Computed values

formula & symmetry & method & result \\
\hline
BaCrS3 & Pnma & DFT-r2SCAN & mean Bader basin volume (Ba) 25.7 Å³; mean Bader basin volume (Cr) 9.1 Å³; mean Bader basin volume (S) 25.3 Å³ \\
SrAu6Zn6 & Immm & DFT-r2SCAN & elastic constant (C11) 155 GPa; elastic constant (C12) 77.4 GPa; elastic constant (C13) 72.1 GPa; elastic constant (C22) 191 GPa; elastic constant (C23) 86.3 GPa; elastic constant (C33) 133 GPa \\